| Compound | Symmetry | measured | Method | Result |
|---|---|---|---|---|
| ZrSi2 | Fddd | ZrSi2 (Cmcm): formation enthalpy -162 kJ/mol, or -0.559 eV/atom | r2SCAN | formation energy -0.5 eV per atom |
| Zr5C4O | No. 166 | - | r2SCAN | bulk modulus B 219 GPa |